{"formula": "beta-silicon nitride", "case": "silicon–hydrogen defect pair (Si_N–Hᵢ), charge +1, spin 1/2, on the N site with 3 Si at a mean 1.74 Å, about Cs symmetry, nucleus: Si with 4 N at 1.70 to 1.83 Å, 4.62 Å from the atom with the most spin", "xc": "HSE06", "remark": "this charge is never the stable one; the isotropic part lacks core polarization", "weakest principal silicon-29 hyperfine coupling [MHz]": -18.9, "²⁹Si A-tensor principal component of second-largest magnitude [MHz]": -19.2, "²⁹Si principal hyperfine coupling constant of largest magnitude [MHz]": -24.1}
{"formula": "amorphous In-Zn mixed oxide with a molar In-to-Zn ratio of 1:5", "case": "Zn atom (neighbours O at 1.98, 1.99, 1.99 and 2.04 Å; nearest metal Zn at 2.71 Å; 2.05 Å from the defect) at an O vacancy (charge +2; the missing O was bonded to 4 Zn; nearest metals Zn at 1.7 Å, Zn at 2.1 Å, Zn at 2.9 Å, Zn at 2.9 Å and Zn at 3.0 Å)", "xc": "HSE06 on r2SCAN geometries", "remark": "such values missed their lab check; a learned potential made the glass", "C_Q(⁶⁷Zn) [MHz]": -12.3, "electric-field-gradient (EFG) asymmetry η": 0.66}